Ca3Ag2Zn2P4 (P-3m1) / PET-OMat-S (machine-learned potential) / Hill shear modulus 36.49 GPa / VRH Young's modulus 92.06 GPa / C11 134.7 GPa / C12 56.73 GPa / C13 30.30 GPa / C33 92.67 GPa
AgAuSn4Bi6 (P1) / PET-MAD-S 1.6 (machine-learned potential) / Hill shear modulus 10.34 GPa / VRH Young's modulus 28.39 GPa / largest normal-mode wavenumber at the simulation cell's Brillouin-zone center 154.7 cm-1 / formation energy referenced to the Cc phases of AgSn2Bi3 and AuSn2Bi3 -1.032 meV/atom / Poisson's ratio (Voigt–Reuss–Hill average) 0.372 / longitudinal acoustic velocity (polycrystalline average) 2.609 km/s
ScTi2B6 (P6/mmm) / PET-OMat-S (machine-learned potential) / Hill shear modulus 231.8 GPa / VRH Young's modulus 513.9 GPa / C11 581.0 GPa / C12 46.87 GPa / C13 88.26 GPa / C33 382.9 GPa
Mo6PtCu (Pm-3) / EAM (force field) / Hill shear modulus 100.0 GPa / VRH Young's modulus 261.4 GPa / C11 406.7 GPa / C12 134.4 GPa / C44 81.22 GPa / Poisson's ratio (Voigt–Reuss–Hill average) 0.306
Ir3Ge (I4/mcm) / PET-MAD-S 1.6 (machine-learned potential) / Hill shear modulus 108.2 GPa / VRH Young's modulus 283.8 GPa / C11 398.6 GPa / C12 168.5 GPa / C13 171.2 GPa / C33 443.6 GPa
CuZrP2 (P4/nmm) / PBEsol / Hill shear modulus 71.71 GPa / VRH Young's modulus 185.6 GPa / C11 250.6 GPa / C12 103.8 GPa / C13 104.1 GPa / C33 230.2 GPa
TaV5W2 (I4/mmm) / PET-MAD-S 1.6 (machine-learned potential) / Hill shear modulus 50.82 GPa / VRH Young's modulus 139.1 GPa / C11 261.3 GPa / C12 133.7 GPa / C13 134.2 GPa / C33 262.1 GPa
SrBe2N2 (I4/mcm) / r2SCAN / Hill shear modulus 76.07 GPa / VRH Young's modulus 186.3 GPa / C11 284.6 GPa / C12 159.7 GPa / C13 29.77 GPa
ordered Hf0.25Ti0.75N (Pmmm) / PET-OMAD-S (machine-learned potential) / Hill shear modulus 152.1 GPa / VRH Young's modulus 378.5 GPa / Poisson's ratio (Voigt–Reuss–Hill average) 0.244 / longitudinal acoustic velocity (polycrystalline average) 7.526 km/s / polycrystalline transverse sound velocity 4.377 km/s / Debye characteristic temperature from elastic data 673.6 K
Ca2CdSO6 (R-3) / CHGNet 0.3.0+D3(BJ) (machine-learned potential) / Hill shear modulus 42.56 GPa / VRH Young's modulus 117.5 GPa / Poisson's ratio (Voigt–Reuss–Hill average) 0.380 / longitudinal acoustic velocity (polycrystalline average) 6.904 km/s / polycrystalline transverse sound velocity 3.038 km/s / Debye characteristic temperature from elastic data 451.8 K
Ag2LiSb (P63/mmc) / PET-OMat-S (machine-learned potential) / Hill shear modulus 16.31 GPa / VRH Young's modulus 44.16 GPa / C11 75.51 GPa / C12 33.84 GPa / C13 26.39 GPa / C33 139.2 GPa
In2Al4N3P3 (Cm) / PBEsol / Hill shear modulus 52.72 GPa / VRH Young's modulus 136.8 GPa / largest normal-mode wavenumber at the simulation cell's Brillouin-zone center 717.4 cm-1 / Poisson's ratio (Voigt–Reuss–Hill average) 0.298 / calculated Vickers hardness (empirical relation) 7.960 GPa / longitudinal acoustic velocity (polycrystalline average) 6.789 km/s
ScInGaN3 (P3m1) / MACE-MPA-0 (machine-learned potential) / Hill shear modulus 87.26 GPa / VRH Young's modulus 226.6 GPa / C11 339.7 GPa / C12 135.2 GPa / C13 94.52 GPa / C33 356.8 GPa
ordered K0.5Na0.5BaBr3 (R3) / PBEsol / Hill shear modulus 4.63 GPa / VRH Young's modulus 12.57 GPa / C11 23.19 GPa / C12 14.69 GPa / C13 11.50 GPa
Ag2TeI4 (I4/m) / MACE-MPA-0 (machine-learned potential) / Hill shear modulus 4.65 GPa / VRH Young's modulus 10.64 GPa / C11 11.45 GPa / C12 -3.19 GPa / C13 4.12 GPa / C33 19.31 GPa
Cs2KLa3Te3Se3 (P1) / PET-MAD-S 1.6 (machine-learned potential) / Hill shear modulus 17.14 GPa / VRH Young's modulus 43.03 GPa / largest normal-mode wavenumber at the simulation cell's Brillouin-zone center 148.0 cm-1 / formation energy referenced to the C2/m phases of Cs2KLa3Te6 and Cs2KLa3Se6 3.898 meV/atom / Poisson's ratio (Voigt–Reuss–Hill average) 0.256 / longitudinal acoustic velocity (polycrystalline average) 3.290 km/s